Calculated properties

| compound | space group | theory | hole mass (harmonic mean over directions) [m_e] |
|---|---|---|---|
| GaSc$_3$Y$_2$N$_6$ | Cm | PBE | 0.508 |
| VTa$_3$O$_{10}$ | Pm | SCAN | 3.066 |